DFT results

Calculations on CdMgTe2 [P-4m2] (biaxially strained by +2.4% in the (001) plane, cell otherwise fixed) with LAK yield an energy relative to the unstrained cell of 9.682 meV/atom and a mean in-plane stress, positive in tension of 1.747 GPa. Calculations on S4Sc2Sr [I422] with RS-DDH yield a theoretical band gap of 3.17 eV. With PBEsol on HSE06 bands + SOC, we obtain for HfPtSi [F-43m] (+2% uniaxial strain parallel to [001]) an electron mobility at 300 K (mean over directions) of 55.53 cm²/(V s), an electron mobility at 300 K (along the stress) of 61.79 cm²/(V s), an electron mobility at 300 K (across the stress, on average) of 52.40 cm²/(V s), a hole mobility at 300 K (mean over directions) of 163.7 cm²/(V s), a hole mobility at 300 K (along the stress) of 147.2 cm²/(V s) and a hole mobility at 300 K (across the stress, on average) of 172.0 cm²/(V s). Calculations on B2Ir2LaN2Y [P4mm] with PBEsol yield a volume of 13.3 Å³/atom. With rev-vdW-DF2, we obtain for HgTe [F-43m] (+2% uniaxial strain along [111], other dimensions held) an energy relative to the unstrained cell of 2.596 meV/atom and a uniaxial stress, positive in tension of 1.113 GPa. With optB88-vdW, we obtain for alpha-O3W [P4/nmm] (under +4.5% shear between [001] and [110]) (remark: without LO-TO splitting) a highest zone-center phonon of 984 cm-1. With HSE06, we obtain for AlB4N5 [I-4m2] (+1% uniaxial strain along [110]) a theoretical band gap of 4.60 eV. Calculations on InO4W [P21/c] (-3.6% uniaxial strain parallel to [100]) with PBEsol yield a density of states within about 0.4 eV of the Fermi level of 0.401 states/eV per atom, an energy relative to the unstrained cell of 6.465 meV/atom and a uniaxial stress, positive in tension of -4.682 GPa. With PBEsol+DMFT, we obtain for FeNiP [P-62m] (under +1.8% shear between [11-20] and [0001]) a largest lasting moment of a d shell in the paramagnet of 1.165 μB, a largest instantaneous moment of a d shell of 2.029 μB and a mass enhancement of the quasiparticles of 2.761. With TM, we obtain for Co3Fe2Mn [P4/mmm] a density of states within about 0.2 eV of the Fermi level of 0.280 states/eV per atom, a spin polarisation near the Fermi level of 40.90 % and a largest spin moment on one atom of 3.213 μB. With r2SCAN+D3(BJ), we obtain for H2SeSr2 [I4/mmm] (under +6.75% shear between [110] and [001]) (remark: without LO-TO splitting) a highest zone-center phonon of 978 cm-1. With OFR2, we obtain for CdPbBi2 [I-42d] a theoretical band gap of 0.00 eV. With PBEsol, we obtain for Cu2GeMnS2Te2 [Fmm2] a theoretical band gap of 0.00 eV. Calculations on CuAl2-type CuIn2 [I4/mcm] (under +1.5% shear between [001] and [100]) with MACE-MPA-0 (machine-learned potential) yield an energy relative to the unstrained cell of 0.175 meV/atom and a shear stress of 0.184 GPa. With SevenNet-0 (machine-learned potential), we obtain for AsCsF6K [P3m1] a shear modulus (Hill average) of 7.08 GPa, a Young's modulus (Hill average) of 18.20 GPa, an elastic constant C11 of 35.25 GPa, an elastic constant C12 of 12.94 GPa, an elastic constant C13 of 7.68 GPa and an elastic constant C33 of 14.51 GPa. With r2SCAN, we obtain for MgIn4As4Se [R3m] (remark: doubtful: the gap is so narrow that the bands may be inverted) a hole mass (harmonic mean over directions) of 0.089 m_e. Calculations on Ga3Hf2NbNi6 [Immm] with r2SCAN yield a formation energy of -0.49 eV/atom. With PBEsol, we obtain for InIrNb [P-62m] a formation energy of -0.29 eV/atom. With DD-RSH-CAM, we obtain for MgS2Zn [P3m1] a theoretical smallest direct gap of 4.407 eV. With LMBJ, we obtain for CdAlGeN3 [P21] a hole mass (harmonic mean over directions) of 1.298 m_e. Calculations on AuPd2 [Immm] (fixed AuAg2 cell) with r2SCAN yield a density of states within about 0.2 eV of the Fermi level of 1.557 states/eV per atom and a mean Fermi velocity of 2.440 10⁵ m/s. With HSE12s+SOC, we obtain for NiTe [R-3m] (+2% uniaxial strain parallel to [1-100]) a density of states within about 0.2 eV of the Fermi level of 0.534 states/eV per atom and a mean Fermi velocity of 6.398 10⁵ m/s. With r2SCAN+D3(BJ), we obtain for HfSe6Te2Zr3 [P3m1] (-1.5% biaxial strain parallel to (0001)) a strain normal to the (0001) plane of 0.679 %. Calculations on BeMgCd2Te4 [P-42m] (-0.8% biaxial strain in the (001) plane) with r2SCAN (remark: without LO-TO splitting) yield a highest zone-center phonon of 392 cm-1. With HISS, we obtain for RhTa [Pmma] (fixed MoRh cell) (remark: without LO-TO splitting) a highest zone-center phonon of 266 cm-1. With r2SCAN, we obtain for Cd5SSe3Te [R3m] (under 8 GPa) (remark: without LO-TO splitting) a highest zone-center phonon of 317 cm-1. Calculations on RhPt2Cd [C2/m] with r2SCAN+rVV10+SOC yield a density of states within about 0.4 eV of the Fermi level of 0.784 states/eV per atom. With r2SCAN, we obtain for In2N4ScY [C2/m] (-2.4% biaxial strain parallel to (001)) (remark: without LO-TO splitting) a highest zone-center phonon of 617 cm-1. With HSE06, we obtain for Sr2Ge [Fm-3m] (-1.5% uniaxial strain along [111], other dimensions held) a theoretical band gap of 0.73 eV. With optB88-vdW, we obtain for CGe [Iba2] a theoretical smallest direct gap of 0.695 eV. With LDA, we obtain for T′-La2CuO4 [I4/mmm] (+1% biaxial strain in the (001) plane) a density of states within about 0.2 eV of the Fermi level of 0.219 states/eV per atom. With HSE06, we obtain for Al4Cu5Ta [P4/mmm] a lowest optical phonon at the zone centre (negative if imaginary) of 69.19 cm⁻¹.